Computed values

With r²SCAN+rVV10, we obtain for monoclinic AgPb₅Cl₁₂ [C2/m] an average Bader volume per Ag atom of 17.8 Å^3, an average Bader volume per Pb atom of 24.8 Å^3 and an average Bader volume per Cl atom of 31.6 Å^3.
With r²SCAN+U+rVV10, we obtain for monoclinic (NH₄)₂Cu(PO₃F)₂·2H₂O [C2/m] an average Bader volume per N atom of 14.6 Å^3, an average Bader volume per H atom of 2.4 Å^3, an average Bader volume per Cu atom of 8.8 Å^3, an average Bader volume per P atom of 2.9 Å^3, an average Bader volume per O atom of 15.6 Å^3 and an average Bader volume per F atom of 16.4 Å^3.
Calculations on Y6Ge2BiSe3 [C2/m] with r²SCAN+rVV10 yield an average Bader volume per Y atom of 16.3 Å^3, an average Bader volume per Ge atom of 35.0 Å^3, an average Bader volume per Bi atom of 40.0 Å^3 and an average Bader volume per Se atom of 33.6 Å^3.
With DFT-r2SCAN, we obtain for Ba2Au4ZnGa3 [P-4m2] an average Bader volume per Ba atom of 25.5 Å^3, an average Bader volume per Au atom of 27.1 Å^3, an average Bader volume per Zn atom of 16.2 Å^3 and an average Bader volume per Ga atom of 17.3 Å^3.